Calculated properties

Formula, Symmetry, System, Theory, Remark, Result
Hf2VS4Te2, -, "N_S (next to 1 Hf and 2 V) in a sheet, 1 in 12", HISS, -, total magnetization of the cell 4 μB; maximum local spin moment 1.826 μB
Sr4Sb2N, I4/mmm, -, PBEsol, -, density of states within about 0.2 eV of the Fermi energy 0.637 states/eV per atom; modulus of rigidity (Hill average) 21.34 GPa; Hill Young's modulus EH 54.73 GPa; C11 73.70 GPa; C12 23.79 GPa; C13 26.01 GPa
FrNa2AsS4, No. 121, "P_S, 1 in 16", r²SCAN, -, substitution energy E_sub 2.36 eV
NbMo3Se4Te4, No. 156, -, r2SCAN+rVV10, doubtful: it includes the strain energy of another functional's geometry, ΔEf -0.54 eV atom⁻¹
sodium manganese chloride NaMnCl3, No. 148, "(10-11)-oriented surface, 16.2 Å film", HSE12s, -, ionization potential 7.36 eV
yttrium silver sulfide YAgS2, No. 5, -, r²SCAN, -, ΔEf -1.58 eV atom⁻¹
FeRh4ZnSnPb, No. 119, -, PBEsol, -, density of states within about 0.4 eV of the Fermi energy 0.677 states/eV per atom; near-EF spin polarization -55.17 %; maximum zone-centre vibrational frequency of the computational cell 224.1 1/cm; maximum local spin moment 3.162 μB; alloy formation enthalpy from the P4/mmm parent compounds FeRh4ZnPb2 and FeRh4ZnSn2 1.735 meV per atom
francium thallium tantalum oxide Fr2TlTaO4, No. 44, "S_O (5-fold site), 3.12% S", DD-RSH-CAM, -, computed maximum gap around the Fermi energy 5.853 eV; computed E_gap (HOMO-LUMO) 5.853 eV
cadmium zinc oxide CdZn5O6, No. 8, "neutral V_O (site 6 of 6), 24-atom cell, from the pure elements", PBEsol, -, defect formation enthalpy ΔHf 4.01 eV
TiTaMnIr, -, "(110) film, about 9 Å thick, with Co for the outermost Ir", LDA, -, density of states within about 0.2 eV of the Fermi energy 0.778 states/eV per atom; maximum local spin moment 0.000 μB
RbNa4I5, C2/m, "neutral I vacancy (next to 4 Na and 2 Rb), 30-atom cell, from the pure elements", MACE-MPA-0 (machine-learned potential), -, defect formation enthalpy ΔHf 2.54 eV
intermetallic Fe5CoRh2, No. 139, -, PET-OMat-S (machine-learned potential), -, modulus of rigidity (Hill average) 75.08 GPa; Hill Young's modulus EH 198.3 GPa; maximum zone-centre vibrational frequency of the computational cell 296.5 1/cm; alloy formation enthalpy from the Im-3m parent compounds Fe5Rh3 and Fe5Co3 15.38 meV per atom; Voigt-Reuss-Hill Poisson ratio ν_VRH 0.321; longitudinal acoustic velocity (polycrystalline average) 5.648 km/s
intermetallic CrAl12 (001) surface, No. 204, 7.5 Å film, PBEsol, doubtful, near-EF spin polarization -18.31 %
VGeO4, No. 109, -, CHGNet 0.3.0 (machine-learned potential), -, volume 10.1 A^3/atom
Cd4Hg3Te7, C2, "V substituting for Cd (site 3 of 4), 1 in 8", SevenNet-0 (machine-learned potential), -, substitution energy E_sub 0.89 eV
intermetallic CrIr (100) surface, No. 51, 6.3 Å film, PBEsol, -, density of states within about 0.2 eV of the Fermi energy 1.086 states/eV per atom; near-EF spin polarization -6.77 %; maximum local spin moment 0.963 μB
Y2Ni2O5, P42/m, -, TM, -, ΔEf -2.47 eV atom⁻¹
niobium sulfide NbS, No. 187, "Se_S, 5.56% Se", HSE06, -, density of states within about 0.4 eV of the Fermi energy 0.490 states/eV per atom
titanium antimonide Ti5Sb3, -, "film, in (101) orientation,, about 7 Å thick", HSE06, -, density of states within about 0.2 eV of the Fermi energy 0.508 states/eV per atom
thorium zirconium titanium oxide ThZrTiO6, No. 8, "neutral V_Th, 36-atom cell", r²SCAN, -, total magnetization of the cell 4 μB; maximum local spin moment 0.646 μB
intermetallic Nb3MoCo2Cu2, No. 99, -, r2SCAN+rVV10, -, computed VBM–CBM gap 0.00 eV
strontium zinc bismuth hydride SrZnBiH, No. 156, "(11-20)-oriented surface, 9.0 Å film", r²SCAN, -, electron affinity χ 2.75 eV
Ag2InSe2S (010) surface, No. 9, 6.2 Å film, HSE06, doubtful: it includes the strain energy of another functional's geometry, surface energy per unit area 0.39 J/m²
potassium niobium chloride K2NbCl6, No. 164, "(0001)-oriented surface, 11.3 Å film", PBEsol, -, density of states within about 0.2 eV of the Fermi energy 1.044 states/eV per atom